{"formula": "Fr2LiSbBr6", "sg": "Fm-3m", "xc": "r²SCAN+rVV10", "formation energy [eV/atom]": -1.47}
{"formula": "Ba2CuAu4Ga3", "sg": "P-4m2", "xc": "r2SCAN", "electrons per atom (filled shells, Ga 4s)": 1.5, "band centre from the Fermi level (filled shells, Ga 4s) [eV]": -6.19, "electrons per atom (filled shells, Ga 4p)": 2.5, "band centre from the Fermi level (filled shells, Ga 4p) [eV]": -2.89}
{"formula": "LaEuH5", "sg": "I41md", "xc": "r2SCAN", "site moments (Eu) [μB]": 6.57}
{"formula": "RbCeNiSe3", "sg": "Cmcm", "xc": "r²SCAN+rVV10", "energy above hull [meV/atom]": 53, "cohesive energy [eV/atom]": 4.44, "density [g/cm³]": 5.22}
{"formula": "ordered Mg0.5Zn0.5Te", "sg": "R3m", "xc": "r²SCAN+rVV10", "shear modulus [GPa]": 17.5, "Young's modulus [GPa]": 46.3, "Poisson ratio": 0.33, "density [g/cm³]": 4.66, "hydrostatic bulk modulus [GPa]": 44.2, "universal anisotropy index": 0.82}
{"formula": "La6RuIr2Pd", "sg": "R3", "xc": "r2SCAN", "formation energy [eV/atom]": -0.60}
{"formula": "YScMgGa", "sg": "F-43m", "xc": "r2SCAN", "electrons per atom (filled shells, Y 4d)": 2.5, "band centre from the Fermi level (filled shells, Y 4d) [eV]": -1.74, "electrons per atom (filled shells, Sc 3d)": 1.9, "band centre from the Fermi level (filled shells, Sc 3d) [eV]": -1.25, "electrons per atom (filled shells, Ga 4s)": 1.3, "band centre from the Fermi level (filled shells, Ga 4s) [eV]": -6.48}
{"formula": "MgV2O4", "sg": "I4_1/a", "xc": "r²SCAN+U", "gap slope with pressure [meV/GPa]": -7.4, "calculated gap slope with log volume [eV]": 1.31, "calculated least direct gap slope with log volume [eV]": 1.74, "log moment slope with log volume": 0.25, "hydrostatic bulk modulus [GPa]": 177}
{"formula": "TmAcWO6", "sg": "P312", "xc": "r²SCAN shifted to the HSE06 gap", "remark": "4f levels left out", "onset of direct absorption at 1 per μm [eV]": 5.01, "calculated onset above band gap [eV]": 0.31, "onset of direct absorption at 10 per μm [eV]": 5.26, "direct absorption at 589 nm [per μm]": 0.00, "efficiency of an ideal solar cell 0.5 μm thick by direct absorption [%]": 0.0}
{"formula": "Y5BiP6", "sg": "C2/m", "xc": "r2SCAN", "elastic constant (C44) [GPa]": 74.9, "elastic constant (C55) [GPa]": 74.9, "elastic constant (C66) [GPa]": 61.1, "elastic constant (C15) [GPa]": -19.3, "elastic constant (C25) [GPa]": 19.5, "elastic constant (C35) [GPa]": -0.1}
{"formula": "AgAlGeTe4", "sg": "I-4", "xc": "r²SCAN+rVV10", "mean Bader charge (Ag) [e]": 0.12, "mean Bader charge (Al) [e]": 1.95, "mean Bader charge (Ge) [e]": 0.43, "mean Bader charge (Te) [e]": -0.63}
{"formula": "PdPtAgB", "sg": "R3m", "xc": "r2SCAN", "colour CIELAB (L*)": 78, "colour CIELAB (a*)": 4, "colour CIELAB (b*)": 12, "colour CIELAB (C*)": 12}
{"formula": "Fe3RhAl4", "sg": "P4/mmm", "xc": "r2SCAN", "density [g/cm³]": 6.17}
{"formula": "CaPtCd", "sg": "Pnma", "xc": "r2SCAN", "volume [Å³/atom]": 22.1}
{"formula": "MnCrO3", "sg": "P-1", "xc": "r²SCAN+U", "energy above hull [meV/atom]": 41, "density [g/cm³]": 5.14}
{"formula": "NaTbO2", "sg": "I4_1/amd", "xc": "r2SCAN", "bulk modulus [GPa]": 107}
{"formula": "ZrNi2Ge3", "sg": "I4/mmm", "xc": "r2SCAN", "reflectance (450 nm) [%]": 55, "reflectance (550 nm) [%]": 53, "reflectance (633 nm) [%]": 56, "reflectance (650 nm) [%]": 57}
{"formula": "La2Rh3Ir2B4", "sg": "Fmmm", "xc": "r2SCAN", "shear modulus [GPa]": 100, "Young's modulus [GPa]": 257, "Poisson ratio": 0.28, "density [g/cm³]": 10.6, "hydrostatic bulk modulus [GPa]": 194, "universal anisotropy index": 0.23}
{"formula": "La3ZrIn12", "sg": "P4/mmm", "xc": "r2SCAN", "states at the Fermi level per eV per atom of its element (La 5d)": 0.51, "states at the Fermi level per eV per atom of its element (La 4f)": 0.12, "states at the Fermi level per eV per atom of its element (Zr 4d)": 0.85, "states at the Fermi level per eV per atom of its element (In 5s)": 0.089, "states at the Fermi level per eV per atom of its element (In 5p)": 0.25}
{"formula": "Zr2Au3", "sg": "P4/nmm", "xc": "r2SCAN", "resistivity times mean free path along worst axis [×10⁻¹⁶ Ω m²]": 85.4, "spin polarisation of current [%]": -33}
{"formula": "Sr4SbS2", "sg": "Cmcm", "xc": "r²SCAN+rVV10", "electron mass (along a) [m_e]": 0.25, "electron mass (along b) [m_e]": 0.39, "electron mass (along c) [m_e]": 0.91}
{"formula": "Rb3Pa2O5F2", "sg": "I4/mmm", "xc": "r2SCAN", "sizes of spin moments (with spin-orbit coupling, Pa) [μB]": 0.34, "net spin moment (with spin-orbit coupling) [μB per formula unit]": 0.87}
{"formula": "CaNiZn", "sg": "Imma", "xc": "r2SCAN", "interband ε2 (0.5 eV)": 64, "interband ε2 (0.75 eV)": 46, "interband ε2 (1 eV)": 31, "interband ε2 (1.25 eV)": 22, "interband ε2 (1.5 eV)": 16, "interband ε2 (2 eV)": 14}
{"formula": "CsHg2Br", "sg": "P2_1/m", "xc": "r²SCAN+rVV10", "electron mass (at 2° from a) [m_e]": 0.21, "electron mass (along b) [m_e]": 0.31, "electron mass (at 2° from the normal to the ab plane) [m_e]": 2.8}